Calculated properties

compound; symmetry; case; functional; remark; result
amorphous Ga₂O₃; -; "Ga atom (bonded to 4 O; 2.99 Å from the defect) at an O vacancy with one H 2.3 Å away (charge -1; as H on metal; the missing O was bonded to 3 Ga; the metals nearest to the vacant site are Ga at 1.0 Å, Ga at 1.7 Å, Ga at 3.0 Å, Ga at 3.5 Å and Ga at 3.6 Å)"; r2SCAN; "such values missed their lab check; a learned potential made the glass; metals trap two of the electrons; includes a lasting rearrangement of the glass"; "⁷¹Ga quadrupolar coupling constant C_Q 11.7 MHz; η (EFG) 0.44"
amorphous ternary oxide containing gallium and zinc in a mole ratio of 1 to 2; -; "Ga atom (bonded to 4 O; 3.53 Å from the defect) at interstitial H (charge -1; as a hydroxyl; nearest metals Ga at 2.3 Å, Zn at 2.4 Å, Ga at 2.6 Å, Ga at 2.7 Å and Zn at 2.8 Å)"; r2SCAN; "not checked against measurements; a learned potential made the glass; it may ionize in a larger cell; metals trap two of the electrons, and in HSE06 such forms are almost never as stable as charge +1; without the cell's charged background, about 0.2 eV higher per unit of positive charge; with the core hole its sign may differ"; "initial-state contribution to the Ga 1s binding energy shift from the average over Ga atoms in the defect-free film 0.01 eV; ΔEB(Ga 1s, initial state) with respect to the same site in the defect-free cell 0.02 eV"
interstitial oxygen close to the interface of o-Hf₀.₅Zr₀.₅O₂(100) with amorphous Al₂O₃; -; 4.7 Å into the orthorhombic Hf0.5Zr0.5O2 from interface 2, bonded to 1 Hf + 2 Zr at charge 0, bonded to 2 Hf + 2 Zr at charge -2; HISS; "one site in one model; the defect moves or rebonds away from this site; its depth differs with its charge; the same calculation in HSE06 missed its lab check"; effective correlation energy U for defect charge q = -1 -1.22 eV
argutite (GeO₂); -; Ge-site Er; r2SCAN with HSE06 band edges; "a further charge may be stable; this method missed its lab check"; "highest stable charge state 0.00 e; lower limit of the stable charge states -1 e"
amorphous ternary oxide containing gallium and zinc in a mole ratio of 5 to 1; -; "Ga atom (bonded to 5 O; to 4 O without the defect; 2.92 Å from the defect) at interstitial H (charge +1; as a hydroxyl; nearest metals Ga at 2.3 Å, Ga at 2.4 Å, Ga at 2.7 Å, Ga at 2.9 Å and Ga at 3.0 Å)"; r2SCAN; "not checked against measurements; a learned potential made the glass; without the cell's charged background, about 0.2 eV higher per unit of positive charge; with the core hole its sign may differ"; "initial-state contribution to the Ga 1s binding energy shift from the average over Ga atoms in the defect-free film 0.08 eV; ΔEB(Ga 1s, initial state) with respect to the same site in the defect-free cell 0.36 eV"
TiN(111) with a full layer of O on the sites of the next N layer and H on one O in three; -; band of the antisymmetric deformation of CH3 bonded to Si (6 modes per cell) at the reacting site after the step O-H* + SiMe3(NMe2) → O-SiMe3* + HNMe2, computational cell 0.9 nm² in area; rev-vdW-DF2; "such values missed their lab check in r2SCAN+rVV10; an idealized termination; the product may have lower forms"; intensity-weighted ⟨ν̃_harm⟩ 1426 cm⁻¹
amorphous 3:2:1 indium-gallium-zinc oxide; -; "O atom (bonded to 2 In and 1 Ga; 3.03 Å from the defect) at an O vacancy (charge +2; the missing O was bonded to 4 In; nearest metals In at 2.4 Å, In at 2.4 Å, In at 2.6 Å, In at 2.7 Å and Ga at 3.3 Å)"; HSE06 on r2SCAN geometries; "such values missed their lab check; a learned potential made the glass; includes a lasting rearrangement of the glass"; C_Q(¹⁷O) 5.36 MHz
gaseous ZnEt(NHMe); -; name: ethyl(methylamido)zinc; binary-encounter-Bethe (BEB) theory on Hartree-Fock orbitals with an ωB97M-V threshold; this method missed its lab check; peak electron-impact total ionization cross section (TICS) 14.0 Å²
amorphous In-Ga oxide (In:Ga = 2:1); -; "In atom (bonded to 5 O; 2.63 Å from the defect) at an O vacancy (charge +2; the missing O was bonded to 2 In and 1 Ga; nearest metals Ga at 2.0 Å, In at 2.2 Å, In at 2.6 Å, In at 3.0 Å and Ga at 3.4 Å)"; LAK on r2SCAN geometries; "such values missed their lab check, which had only other elements; a learned potential made the glass; the sign means little, as η is near 1"; QCC C_Q for In-115 -368 MHz
anatase TiO2 (I41/amd) with Cl on 1.56% of the O sites (9.1×10²⁰ cm⁻³); -; periodic array of neutral dopants, at the undoped r2SCAN lattice, site symmetry m, no spin-orbit coupling; TASK on r2SCAN geometries; "the same calculation in HSE06 missed its lab check; another form is close in energy, and other methods may prefer it"; theoretical Eg(doped) − Eg(undoped), taken between host-like band edges 0.116 eV
gaseous SbCl3(py); -; name: trichloro(pyridine)antimony; binary-encounter-Bethe (BEB) theory on G0W0 levels//ωB97X-D3(BJ); not checked against measurements; "total cross section for ionization by electron impact at 70 eV 28.4 Å²; total cross section for ionization by electron impact at 100 eV 27.1 Å²; total cross section for ionization by electron impact at 200 eV 20.9 Å²; total cross section for ionization by electron impact at 500 eV 12.0 Å²; total cross section for ionization by electron impact at 1000 eV 7.21 Å²"
Si2CN4; Aea2; interstitial W; HSE06; "a lower state may be missing; this method missed its lab check on levels"; FWHM at 300 K of the luminescence from electron capture by a centre of charge +1 0.74 eV
otherwise hydrogen-terminated Si(111) surface; -; reaction Si3H8(g) → SiH(SiH3)2* + H* (dissociative adsorption) at two neighbouring top atoms (bare Si and bare Si), slab model with a 1.15 nm² lateral cell; transition-state theory on rev-vdW-DF2//r2SCAN+rVV10; "r2SCAN+rVV10 missed its lab check on barriers; a lower path may exist"; "common logarithm of the barrier-crossing frequency per free site, in s⁻¹, from the gas at 1 Torr and 600 °C 4.1; common logarithm of the barrier-crossing frequency per free site, in s⁻¹, from the gas at 1 Torr and 800 °C 3.7; common logarithm of the barrier-crossing frequency per free site, in s⁻¹, from the gas at 1 Torr and 1000 °C 3.4; common logarithm of the rate constant in s⁻¹ for the adsorbed reactant to cross the barrier at 400 °C 12.0; common logarithm of the rate constant in s⁻¹ for the adsorbed reactant to cross the barrier at 600 °C 12.2; common logarithm of the rate constant in s⁻¹ for the adsorbed reactant to cross the barrier at 800 °C 12.3"
aminated (001)-oriented monoclinic HfO₂ with surface densities of 3.8 nm⁻² for bridging NH₂ and 3.8 nm⁻² for bridging OH; -; intact adsorbed H2O2, adsorbate coverage of 0.95 per nm²; r2SCAN on r2SCAN+rVV10 geometries; the surface is metastable, as it has a lower form; ΔE_vac (adsorbate-covered minus adsorbate-free surface) 0.13 eV
indiffusion of atomic nitrogen at the aluminum/nickel-terminated NiAl(110) surface; -; 10.0 N/nm² adlayer (7/cell), weakest-bound atom, subsurface ≤ 2.15 Å deep → 2.15–4.3 Å deep, most stable site of each range, rest on the surface; rev-vdW-DF2; "not checked against measurements; the layer reconstructs the surface, and other reconstructions may be lower"; "overall ΔE‡ (no ZPE correction) 0.38 eV; barrier zero-point correction ΔZPE -0.02 eV; pre-exp. factor (300 °C) 7.3e+12 s⁻¹"
amorphous ternary oxide containing indium and gallium in a mole ratio of 1 to 1; -; Ga atom (bonded to 4 O at 1.84 to 1.92 Å), quenched sample no. 7, free of defects; LAK on r2SCAN geometries; "such values missed their lab check; a learned potential made the glass"; ⁷¹Ga quadrupolar coupling constant C_Q -20.4 MHz
amorphous 4:1:1 indium-gallium-zinc oxide; -; "O atom (bonded to 3 In; 3.14 Å from the defect) at an O vacancy holding two H (charge +2; as one H on metal and a hydroxyl; the missing O was bonded to 4 In; nearest metals In at 2.1 Å, In at 2.3 Å, In at 2.5 Å, In at 2.6 Å and Ga at 3.3 Å)"; r2SCAN; "such values missed their lab check; a learned potential made the glass"; "C_Q(¹⁷O) 6.07 MHz; η (EFG) 0.25"
MgO; Fm-3m, #225; Mg-site Sn, spin-polarized, total moment 0 μB at charge state +2 and 1 μB at charge state +1; HISS; "one charge is never the lowest (negative U); such values missed their lab check"; "vertical emission energy for radiative electron capture at charge state +2 0.56 eV; Franck-Condon photoionization energy for electron release from charge +1 4.09 eV; vertical emission energy for radiative capture of a hole by the defect in charge state +1 3.72 eV; vertical photoionisation energy for hole release from charge state +2 7.25 eV"
OH⁻-induced splitting of ScF₂(H₂O)-NHSc(OH)₂(H₂O) (ScN model cluster) at its Sc–N bond under aqueous conditions; -; hydrolytic pathway, 1 M etchant, 3 added explicit waters; LC-ωPBE-D3(BJ)/SMD//B3LYP-D4; "this method missed its lab check; the change with temperature is unreliable; the metal has fewer neighbors than in many solids, so may react far more easily than its film; the metal may hold too few waters; ωB97M-V's barriers on metals are below measured ones; forms with a further bridge, which can be much lower, were left out"; base-10 logarithm of the per-bond Eyring rate in s⁻¹ at 80 °C and an etchant concentration of 1 mol L⁻¹ 6.0
cation–anion codoped Pca2₁ ZrO₂ (Sc on 6.25% of cation sites, Cl on 3.12% of anion sites); -; relaxed lattice parameters and positions (zero stress), one Zr₃₀Sc₂O₆₂Cl₂ SQS, no configurational averaging; r2SCAN+rVV10; not checked against measurements; "BH 195 GPa; arithmetic mean of the Voigt and Reuss shear moduli 102 GPa"
diffusion of subsurface O toward the Ru(0001) surface; -; weakest-bound of 9 O adatoms per supercell (15.7 atoms/nm²), from its preferred site 2.15 to 4.3 Å below the surface to its preferred subsurface site in the top 2.15 Å, others still adsorbed; rev-vdW-DF2 + harmonic transition-state theory; not checked against measurements; "log10 k (k in s⁻¹) at 200 °C 0.0; log10 k (k in s⁻¹) at 300 °C 2.3; log10 k (k in s⁻¹) at 400 °C 3.9"
VN; P-6m2, #187; vacancy-mediated migration of Li, at a V lattice site with a paired V vacancy, rich limits bounded by the pure elements or by spontaneously forming vacancies, no competing compounds included; optB86b-vdW on r2SCAN geometries; "the same calculation in r2SCAN missed its lab check; a structure wasn't relaxed in its final electronic state; diffusion in real samples may be far faster"; "Q with thermal equilibrium vacancies (V-rich limit) 6.38 eV; Q with thermal equilibrium vacancies (N-rich limit) 3.65 eV"
a-La₂Si₂O₇; -; one N2 molecule, at the bottleneck of one simulation cell, centered 1.9 Å from the nearest atom of the unperturbed glass, shortest guest–host contact N···O 2.39 Å; r2SCAN+rVV10; "not checked against measurements; a learned potential made the glass; bonds of the glass change; what the saddle joins is unconfirmed; a lower path may be missing; the top is approximate, as no saddle converged"; "bottleneck energy of the easiest permeation path through the glass, relative to the permeant in vacuum 2.18 eV; migration energy Em (deepest site to the peak of the lowest-barrier path across the glass) 1.94 eV; zero-point vibrational energy correction to the permeation barrier height 0.07 eV"
rutile (TiO₂); -; Ti-site Mg, M_tot = 0 μ_B at q = 0, M_tot = 1 μ_B at q = -1, metastable state at q = -1; DD-r2SCAN; "the same atoms are lower as another defect; one charge is never the lowest (negative U); depends on the cell's size; such values missed their lab check"; Franck-Condon photoionization energy for electron release from charge -1 1.32 eV
bare Ni(111); -; ordered monolayer of the alkyne C8H6 (R-C≡CH → RCC* + ½ H2, R = phenyl); rev-vdW-DF2; this kind of calculation missed its lab check; grafting density giving the lowest per-molecule energy (of 3.21, 3.85 and 4.81) 3.85 molecules/nm²
gaseous SiF3(iPr-amd); -; name: (N,N'-diisopropylacetamidinato)trifluorosilane; ωB97X-D3(BJ); -; "q_Hirshfeld(Si) 0.51 e; minimum Hirshfeld atomic charge q(F) -0.23 e; highest Hirshfeld charge on any F atom -0.21 e; stockholder (Hirshfeld) charge of the N,N'-diisopropylacetamidinato ligand 0.15 e"
TiB₂; P6/mmm, #191; interstitial Sn; RPBE on r2SCAN geometries; "not checked against measurements; may not be converged with the cell's size; it pushes an atom of B off its site"; E_sol(Sn) vs. bulk Sn 13.61 eV
CH3CH2C adsorbed on Al/Cu-terminated θ-CuAl2(101); -; -; rev-vdW-DF2; -; "d_min(C–Cu), adsorbate C to surface Cu 1.96 Å; d_min(C–Al), adsorbate C to surface Al 1.97 Å; largest C-C bond length inside the adsorbate 1.53 Å; max. C-H bond length (adsorbate) 1.11 Å"
ordered Hf₀.₅Zr₀.₅O₂; Pc, #7; complex formed by Zr-site La and Zr-site Y, polar orthorhombic phase, Hf and Zr in alternate (001) planes, charge -1, spin 1/2, about C1 symmetry, nucleus: Zr with 7 O at 2.05 to 2.21 Å, 3.11 Å from the atom with the most spin; HSE06; "this charge is never the stable one; the isotropic part is numerically unsure by about 3 MHz; the isotropic part lacks core polarization"; isotropic hyperfine parameter a for zirconium-91 4.48 MHz
cubic Y₂O₃; -; O-site F, M_tot = 1 μ_B at q = 0, M_tot = 0 μ_B at q = -1, metastable state at q = 0; HSE06; "it has rearranged away from the named sites; such barriers missed their lab check, and real ones can be far lower"; "classical electron capture barrier at charge 0 from the configuration coordinate diagram 0.01 eV; Marcus barrier for conduction-band electron capture by the 0 charge state 0.01 eV"
gaseous Co(CO)(NO)(PMe3); -; name: carbonyl(nitrosyl)(trimethylphosphine)cobalt; ωB97M-V//ωB97X-D3(BJ); spin-contaminated; "Co-centred 3d character of the orbital holding the additional electron in the structurally relaxed anion 87 %; Co-centred 4s character of the orbital holding the additional electron in the structurally relaxed anion 10 %; root-mean-square orbital radius r_rms of the excess electron (relaxed anion) 1.0 Å"
BN; F-43m, #216; B-site Ni, spin-polarized, total moment 3 μB at charge state 0 and 2 μB at charge state -1; r2SCAN; such barriers missed their lab check, and real ones can be far lower; Marcus barrier height for hole trapping at the defect with charge -1 2.29 eV